Calculated properties

1. polar orthorhombic Hf0.5Zr0.5O2 (S.G. 29, Pca21), 1.56% O site vacancies, uncompensated, (111) film at 0% biaxial strain, one quasi-random Hf16Zr16O63 cell, single domain, axis 1 the long one and 3 along the polarization as counted from fluorite: r2SCAN+rVV10 (remark: not checked against measurements) piezoelectric constant d33,f of a clamped film (along its normal) -2.50 pm/V
2. gas-phase ion-pair formation e⁻ + SnMeF2 → SnMeF⁺ + F⁻ + e⁻: CCSD(T)//ωB97X-D3(BJ) (remark: not checked against measurements) thermochemical threshold energy at 0 K 8.94 eV
3. TiN(100) (clean surface), F atom (in C2F3O2; bonded to C; one of 3 alike) of reacted CF3COOH (split into C2F3O2 (on Ti) and H (on N)), coverage 0.86 per nm²: r2SCAN ΔSCF on r2SCAN+rVV10 geometries (remark: not checked against measurements; other products may be lower) initial-state part of the F 1s shift (relative to F bonded to C in gaseous CF3COOH, after adding the adsorbate-free surface's work function) -1.04 eV
4. one Cr atom on free-standing monolayer h-BN with a single B vacancy, at 2% biaxial tension, where it lands: r2SCAN+rVV10 Bader charge of Cr 1.47 e, Hirshfeld moment of Cr 2.80 μB, net spin moment 3 μB, shortest Cr-N distance 1.82 Å
5. isolated neutral As–In atom pair, lowest electronic state found, classical scattering by the repulsive part of the potential, by centre-of-mass energy: scalar-relativistic ωB97M-V (remark: not checked against measurements) momentum-transfer cross section (at 100 eV) 4.55 Å², momentum-transfer cross section (at 300 eV) 2.94 Å², momentum-transfer cross section (at 1000 eV) 1.65 Å², momentum-transfer cross section (at 3000 eV) 0.863 Å²
6. SiOCN glass (H atomic fraction 11%, model stoichiometry Si40O40N18C10H14), one NO molecule, at one cell's bottleneck, in a ring of 8 Si, 1 C, 2 N and 5 O atoms, centred 2.2 Å from the nearest atom of the undisturbed glass, closest contact O to H 2.24 Å: r2SCAN+rVV10 (remark: not checked against measurements; the glass is a bond-switching model; the search can miss sites where the gas takes an electron or reacts; the top is approximate, as no saddle converged) barrier to permeation (highest point of the easiest path through the glass, relative to the free gas) 0.02 eV, barrier to diffusion (highest point of the easiest path through the glass, relative to the lowest site) 0.37 eV, zero-point correction to the barrier to permeation 0.04 eV
7. [Ga(C3H3O4)(H2O)5]²⁺ dissolved in water, octahedral, singlet, ligand bound by 1 carboxyl O, protonated at carboxyl O; ligand, in any protonation state: malonate: ωB97M-V/SMD//B3LYP-D4 with 12 explicit outer waters total intrinsic atomic orbital charge on the outer waters 0.82 e
8. the reaction HCl* → Cl* + H* on Co/Si-terminated CoSi(100) precovered with 8.5 Cl per nm², 1.17 nm² cell: rev-vdW-DF2 (remark: not checked against measurements; the surface itself rearranges; the layer rearranges into a higher form than its reference, and a lower one may exist) reaction energy (each species adsorbed separately) 0.37 eV